Computed values

CuSrP [P6₃/mmc], (101̄1)-oriented surface, outermost layer half a plane of Sr, subsurface Cu
functional: DFT-r2SCAN
outer atoms move out from slab middle (Sr): -0.27 Å

La3AlCrS7 [P21], (100) surface, ending in La over LaS2, from the bulk band edges
functional: DFT-HSE06
ionization potential: 3.8 eV

chalcopyrite MgSiP₂, phosphorus vacancy (VP)
functional: r2SCAN with HSE06 band edges
emission width at 300 K (hole capture at charge 0): 0.31 eV

Sc₅Si₃ [P6₃/mcm], (101̄1)-oriented surface, outermost layer half a plane of Sc, subsurface Si
functional: DFT-r2SCAN
work function: 3.2 eV